First-principles data

Crystal	Space group	Functional	net magnetic moment μ [Bohr magnetons per atom]
AuTaO3	R3c	r2SCAN+rVV10	0.0
C35H4	P-1	r2SCAN+rVV10	0.0
Hf₂Nb₉Tc	P4/mmm	r²SCAN	0.0
Mg₆Ge₂C₃	C2/m	HSE	0.0